First-principles data

With r2SCAN+D4, we obtain for Cd2Zn2TeS3 [Cm] (remark: doubtful) a hole mass (harmonic mean over directions) of 0.483 m_e.
With PBEsol, we obtain for ZnAu2MgBa [I-4m2] (remark: without LO-TO splitting) a highest zone-center phonon of 239 cm⁻¹.
Calculations on orthorhombic ZnGeN2 [Pna21] (+2% uniaxial strain along [100]) with GLLB-SC yield a theoretical band gap of 3.01 eV. In the lab, unstrained ZnGeN2 (orthorhombic, Pna21) shows a band gap of 3.3 eV.
Calculations on Ba3SnS4 [Pmm2] (at 8 GPa) with r2SCAN yield a volume of 26.2 Å³ per atom.
With r2SCAN+D3(BJ), we obtain for TaLiO2 [P63/mmc] (remark: without LO-TO splitting) a highest zone-center phonon of 705 cm⁻¹.
With PBEsol, we obtain for AgSb [I41/amd] a density of states within about 0.2 eV of the Fermi level of 0.448 states/eV per atom, a Drude plasma energy (mean over directions) of 6.537 eV, a Drude plasma energy (in the basal plane) of 5.831 eV, a Drude plasma energy (along c) of 7.759 eV, a resistivity times mean free path, ρλ (mean over directions) of 10.66 10⁻¹⁶ Ω m² and a resistivity times mean free path, ρλ (in the basal plane) of 12.87 10⁻¹⁶ Ω m².
Calculations on NbWC2 [P31m] with PBEsol yield a resistivity from phonons at 300 K (in the basal plane) of 41.67 μΩ cm, a resistivity from phonons at 300 K (along c) of 73.79 μΩ cm, an electron-phonon coupling constant λ of 0.585 and an electrons' mean free path at 300 K of 3.895 nm.
Calculations on V4NiZn5O16 [C2/m] with HSE06 yield a magnetic moment of 0.08 μB per atom.
Calculations on V5Mo [P-3m1] (+1.2% biaxial strain in the (0001) plane) with PET-OMAD-S (machine-learned potential) (remark: without LO-TO splitting) yield a highest zone-center phonon of 291 cm⁻¹.
With HSE06, we obtain for HfMg2S3O [Cm] a bulk modulus of 39 GPa.
With r2SCAN, we obtain for Be4SO3 [Amm2] a lowest optical phonon at the zone centre (negative if imaginary) of 143.5 cm⁻¹, a mean electronic relative permittivity of 3.650 and a long-wavelength refractive index (mean over directions) of 1.911.
Calculations on Au2RhZr [P4/mmm] with HISS yield a theoretical band gap of 0.00 eV.
With MACE-MPA-0 (machine-learned potential), we obtain for Al5Rh3Ir2 [P4/mmm] a lowest optical phonon at the zone centre (negative if imaginary) of 62.89 cm⁻¹.
Calculations on InAgCa2 [Fm-3m] with HSE12s yield a bulk modulus of 35 GPa.
Calculations on Ag2SnS2Te [Imm2] with r2SCAN yield a volume of 27.3 Å³ per atom.
Calculations on Zr4Cd [I4/mmm] with HSE06 yield a volume of 22.7 Å³ per atom.